(100) MgGa2SnN4 surface (Pmn21) by DFT (r2SCAN) => surface energy γ 1.80 J/m²
CdGaAsS (R3m) by PBEsol, with HSE06's band energies => acoustic-phonon resistivity share ρac/ρ for electrons (nearest 5%) 5 %, electron transport relaxation time τe 170 fs, electron mobility along the highest-mobility axis (full matrix elements) 3800 cm² V⁻¹ s⁻¹, n-type Seebeck coefficient magnitude predicted by that model for 10¹⁸ carriers/cm³ 160 μV K⁻¹, conduction-band density-of-states mass from the HSE06 band structure 0.09 m0, electron mobility perpendicular to the c axis in a tetragonal, trigonal or hexagonal crystal 3800 cm² V⁻¹ s⁻¹
Mg2Sn3O8 (P63mc), temperature: 300, mass of: Mg, mass: 65.4 by Boltzmann equation in r²SCAN+U, with Mg's mass set to 65.4 => fraction of κL due to wave-like tunneling at 300 K from the r2SCAN+U Boltzmann transport equation with one element's atomic mass altered 4.23 %, ratio of four-phonon to total scattering for heat-transporting modes at T = 300 K in an r2SCAN+U BTE calculation with the mass of one atomic species altered 2.9 %, phonon mean free path at 50% cumulative lattice thermal conductivity at 300 K (BTE, r2SCAN+U, one element's mass changed) 73.9 nm, lattice thermal conductivity along the a axis at 300 K from the Boltzmann transport equation using r²SCAN+U, with the mass of one element altered 10.21 W/m-K, b-axis κL at 300 K (r2SCAN+U, phonon BTE, one element's mass altered) 10.21 W/m-K, r²SCAN+U Boltzmann transport lattice thermal conductivity κ_lat along c at 300 K with one element assigned a different mass 5.81 W/m-K
Ga4SnO7 (Pmn21) by DFT (r2SCAN) => high-frequency dielectric constant ε∞ (r2SCAN) 3.54